Calculated properties

[r²SCAN+rVV10] La6Co2Rh (P-31m): interband imaginary permittivity ε″ at 3 eV = 14, interband imaginary permittivity ε″ at 5 eV = 3.3
[r²SCAN] BaTa2As2 (I4/mmm): interband imaginary permittivity ε″ at 0.5 eV = 11, interband imaginary permittivity ε″ at 0.75 eV = 8.9, interband imaginary permittivity ε″ at 1 eV = 9.9, interband imaginary permittivity ε″ at 1.25 eV = 8.1, interband imaginary permittivity ε″ at 1.5 eV = 9.8, interband imaginary permittivity ε″ at 2 eV = 10